First-principles data

Q: What does rev-vdW-DF2//r²SCAN+rVV10 give for the reaction O-H* + PCl3 → O-PCl2* + HCl on dried amorphous SiO2, with strained, exposed Si and 1.4 free OH per nm² (1.45 nm² cell) (remark: r2SCAN+rVV10 missed its lab check on barriers; one patch of a glass that a learned potential made; the slab has a lower form)?
A: The activation barrier (from the adsorbed state) is 1.25 eV and the transition-state energy (relative to the separated reactants) is 0.72 eV.

Task: estimate the rev-vdW-DF2//r²SCAN+rVV10 result for the reaction Cl* + H* → HCl(g) (recombinative desorption) at two top atoms that surface each other across a trough (Si-Cl and Ge-H) on otherwise H-covered Si(110) (1.25 nm² cell) (remark: r2SCAN+rVV10 missed its lab check on barriers).
Answer: activation barrier 2.45 eV, reverse barrier (from the adsorbed products) -0.08 eV and overall barrier (largest rise from any state to a later one, desorption included) 2.75 eV